Calculated properties

| formula | space group | system | theory | result |
|---|---|---|---|---|
| CsRbV2N4 (cesium rubidium vanadium nitride) | F-43m | - | r²SCAN | electron band mass 0.26 m₀ |
| Cd2HN | R-3m | - | rSCAN | electronic DOS in a window of about ±0.2 eV centered on the Fermi energy 0.184 states/eV per atom; ⟨vF⟩ 2.907 10⁵ m/s |
| B3N2P | I-4m2 | - | GGA-PBEsol | electron band mass 0.41 m₀ |
| AgCu2SbTe4 | I-42m | at 2 GPa | r2SCAN+SOC | electronic DOS in a window of about ±0.2 eV centered on the Fermi energy 0.149 states/eV per atom |